Computed values

Compound  Space group  Case  Theory  Remark  Result
Y3Ni6Ga2  Im-3m  r2SCAN structure  HSE  -  specific Sharvin conductance, (001) plane 0.300 ×10¹⁵ S/m²; specific Sharvin conductance, (110) plane 0.307 ×10¹⁵ S/m²; specific Sharvin conductance, (111) plane 0.311 ×10¹⁵ S/m²
LiIrB  Fddd  r2SCAN structure, axes a < b < c  HSE  -  specific Sharvin conductance, (111) plane 0.120 ×10¹⁵ S/m²
Ba1 Ni2 P4  Immm  structure optimized with r2SCAN, axes chosen so that c > b > a  HSE  -  specific Sharvin conductance, (111) plane 0.278 ×10¹⁵ S/m²
Ge1 Li1 Zn1  P-6m2  r2SCAN-relaxed structure  HSE  -  specific Sharvin conductance, (0001) plane 0.201 ×10¹⁵ S/m²; specific Sharvin conductance, (10-10) plane 0.344 ×10¹⁵ S/m²; specific Sharvin conductance, (11-20) plane 0.337 ×10¹⁵ S/m²; specific Sharvin conductance, (10-11) plane 0.326 ×10¹⁵ S/m²
Ag1 Li2 Sn1  Fm-3m  r2SCAN-relaxed structure  r²SCAN  the lattice has imaginary phonons at 295 K in one or more functionals  specific Sharvin conductance, (001) plane 0.687 ×10¹⁵ S/m²; specific Sharvin conductance, (110) plane 0.721 ×10¹⁵ S/m²; specific Sharvin conductance, (111) plane 0.733 ×10¹⁵ S/m²
Li2 Mg1 Pb1  Fm-3m  r2SCAN-relaxed structure  r2SCAN + SOC  -  specific Sharvin conductance, (001) plane 0.338 ×10¹⁵ S/m²; specific Sharvin conductance, (110) plane 0.380 ×10¹⁵ S/m²; specific Sharvin conductance, (111) plane 0.393 ×10¹⁵ S/m²
Ca5Ag3  I4/mcm  r2SCAN structure  LAK  -  specific Sharvin conductance, (001) plane 0.336 ×10¹⁵ S/m²; specific Sharvin conductance, (100) plane 0.376 ×10¹⁵ S/m²; specific Sharvin conductance, (110) plane 0.372 ×10¹⁵ S/m²; specific Sharvin conductance, (101) plane 0.368 ×10¹⁵ S/m²; specific Sharvin conductance, (111) plane 0.371 ×10¹⁵ S/m²
MAX-phase Ti2GaC  -  r2SCAN-relaxed structure  GGA-PBEsol  -  specific Sharvin conductance, (0001) plane 0.196 ×10¹⁵ S/m²; specific Sharvin conductance, (10-10) plane 0.537 ×10¹⁵ S/m²; specific Sharvin conductance, (11-20) plane 0.511 ×10¹⁵ S/m²; specific Sharvin conductance, (10-11) plane 0.531 ×10¹⁵ S/m²
B2 Cr1 Ta2  P4/mbm  r2SCAN-relaxed structure  r²SCAN  -  specific Sharvin conductance, (001) plane 0.301 ×10¹⁵ S/m²; specific Sharvin conductance, (100) plane 0.216 ×10¹⁵ S/m²; specific Sharvin conductance, (110) plane 0.225 ×10¹⁵ S/m²; specific Sharvin conductance, (101) plane 0.294 ×10¹⁵ S/m²; specific Sharvin conductance, (111) plane 0.289 ×10¹⁵ S/m²
H2 Li2 Pd1  I4/mmm  r2SCAN-relaxed structure  GGA-PBEsol  -  specific Sharvin conductance, (001) plane 0.0691 ×10¹⁵ S/m²; specific Sharvin conductance, (100) plane 0.273 ×10¹⁵ S/m²; specific Sharvin conductance, (110) plane 0.274 ×10¹⁵ S/m²; specific Sharvin conductance, (101) plane 0.262 ×10¹⁵ S/m²; specific Sharvin conductance, (111) plane 0.269 ×10¹⁵ S/m²
Bi1 Pt1 Se1  P213  r2SCAN-relaxed structure  GGA-PBEsol  -  specific Sharvin conductance, (001) plane 0.378 ×10¹⁵ S/m²; specific Sharvin conductance, (110) plane 0.354 ×10¹⁵ S/m²; specific Sharvin conductance, (111) plane 0.363 ×10¹⁵ S/m²
BaPd4B  Pnma  r2SCAN structure, axes b < a < c  LAK  -  specific Sharvin conductance, (001) plane 0.150 ×10¹⁵ S/m²; specific Sharvin conductance, (100) plane 0.328 ×10¹⁵ S/m²; specific Sharvin conductance, (010) plane 0.232 ×10¹⁵ S/m²; specific Sharvin conductance, (110) plane 0.271 ×10¹⁵ S/m²; specific Sharvin conductance, (101) plane 0.299 ×10¹⁵ S/m²; specific Sharvin conductance, (011) plane 0.222 ×10¹⁵ S/m²
Hf1 Mo1 Si1  Pnma  structure optimized with r2SCAN, axes chosen so that c > a > b  LAK  -  specific Sharvin conductance, (111) plane 0.312 ×10¹⁵ S/m²
Os2B3  P63/mmc  r2SCAN structure  GGA-PBEsol  -  specific Sharvin conductance, (0001) plane 0.268 ×10¹⁵ S/m²; specific Sharvin conductance, (10-10) plane 0.519 ×10¹⁵ S/m²; specific Sharvin conductance, (11-20) plane 0.552 ×10¹⁵ S/m²; specific Sharvin conductance, (10-11) plane 0.517 ×10¹⁵ S/m²
Rh3 W1  P63/mmc  -  r²SCAN  not checked against measurements  specific Sharvin conductance, (0001) plane 0.782 ×10¹⁵ S/m²; specific Sharvin conductance, (10-10) plane 0.638 ×10¹⁵ S/m²; specific Sharvin conductance, (11-20) plane 0.631 ×10¹⁵ S/m²; specific Sharvin conductance, (10-11) plane 0.790 ×10¹⁵ S/m²; orientation-averaged ballistic conductance per unit area 0.735 ×10¹⁵ S/m²
Al1 Hf1 Ni1  P-62m  r2SCAN-relaxed structure  HSE  -  specific Sharvin conductance, (0001) plane 0.585 ×10¹⁵ S/m²; specific Sharvin conductance, (10-10) plane 0.0908 ×10¹⁵ S/m²; specific Sharvin conductance, (11-20) plane 0.0903 ×10¹⁵ S/m²; specific Sharvin conductance, (10-11) plane 0.509 ×10¹⁵ S/m²
Nb5 O9 Sr2  P4/mmm  r2SCAN-relaxed structure  LAK  -  specific Sharvin conductance, (001) plane 0.0705 ×10¹⁵ S/m²; specific Sharvin conductance, (100) plane 0.311 ×10¹⁵ S/m²; specific Sharvin conductance, (110) plane 0.287 ×10¹⁵ S/m²; specific Sharvin conductance, (101) plane 0.294 ×10¹⁵ S/m²; specific Sharvin conductance, (111) plane 0.281 ×10¹⁵ S/m²
B1 TaC  -  r2SCAN-relaxed structure  r2SCAN + SOC  -  specific Sharvin conductance, (001) plane 0.938 ×10¹⁵ S/m²; specific Sharvin conductance, (110) plane 1.07 ×10¹⁵ S/m²; specific Sharvin conductance, (111) plane 1.14 ×10¹⁵ S/m²
C2 Cl5 La4  Immm  structure optimized with r2SCAN, axes chosen so that c > b > a  GGA-PBEsol  without dispersion, so weakly bound layers or chains may lie too far apart  specific Sharvin conductance, (001) plane 0.0118 ×10¹⁵ S/m²; specific Sharvin conductance, (100) plane 0.209 ×10¹⁵ S/m²; specific Sharvin conductance, (010) plane 0.0657 ×10¹⁵ S/m²; specific Sharvin conductance, (110) plane 0.188 ×10¹⁵ S/m²; specific Sharvin conductance, (101) plane 0.204 ×10¹⁵ S/m²; specific Sharvin conductance, (011) plane 0.0600 ×10¹⁵ S/m²
Ni2 P4 Sr1  Fddd  structure optimized with r2SCAN, axes chosen so that c > b > a  r²SCAN  -  specific Sharvin conductance, (111) plane 0.304 ×10¹⁵ S/m²
rutile NbO2  -  r2SCAN-relaxed structure  HSE  the lattice has imaginary phonons at 295 K in one or more functionals  specific Sharvin conductance, (001) plane 0.799 ×10¹⁵ S/m²; specific Sharvin conductance, (100) plane 0.277 ×10¹⁵ S/m²; specific Sharvin conductance, (110) plane 0.277 ×10¹⁵ S/m²; specific Sharvin conductance, (101) plane 0.726 ×10¹⁵ S/m²; specific Sharvin conductance, (111) plane 0.679 ×10¹⁵ S/m²
La1 Ni5 P3  Cmcm  r²SCAN geometry, a < c < b setting  r²SCAN  -  specific Sharvin conductance, (111) plane 0.462 ×10¹⁵ S/m²
Rh3 Sn5 Y2  Cmc21  r²SCAN geometry, a < c < b setting  GGA-PBEsol  -  specific Sharvin conductance, (001) plane 0.219 ×10¹⁵ S/m²; specific Sharvin conductance, (100) plane 0.524 ×10¹⁵ S/m²; specific Sharvin conductance, (010) plane 0.135 ×10¹⁵ S/m²; specific Sharvin conductance, (110) plane 0.517 ×10¹⁵ S/m²; specific Sharvin conductance, (101) plane 0.473 ×10¹⁵ S/m²; specific Sharvin conductance, (011) plane 0.217 ×10¹⁵ S/m²
Ag1 P1 Pt5  P4/mmm  r2SCAN-relaxed structure  HSE  the lattice has imaginary phonons at 295 K in one or more functionals  specific Sharvin conductance, (001) plane 0.790 ×10¹⁵ S/m²; specific Sharvin conductance, (100) plane 0.777 ×10¹⁵ S/m²; specific Sharvin conductance, (110) plane 0.777 ×10¹⁵ S/m²; specific Sharvin conductance, (101) plane 0.793 ×10¹⁵ S/m²; specific Sharvin conductance, (111) plane 0.778 ×10¹⁵ S/m²